First-principles data

- tetragonal intermetallic La₅Ga₂Sn [No. 140], neutral Ga on the Sn site, 32-atom cell: hybrid DFT (HSE06) electronic density of states near the Fermi level (within about 0.4 eV) 0.773 states/eV per atom
- In3AlP4 [R-3m], neutral H interstitial, 32-atom cell: DFT-LDA electronic density of states near the Fermi level (within about 0.4 eV) 0.355 states/eV per atom
- Ba4Ni [Fdd2], neutral H interstitial, 30-atom cell: r²SCAN+rVV10 electronic density of states near the Fermi level (within about 0.4 eV) 0.893 states/eV per atom
- NiAs-type AlP, S replacing P, 1 in 24: r²SCAN+D3(BJ) electronic density of states near the Fermi level (within about 0.4 eV) 0.083 states/eV per atom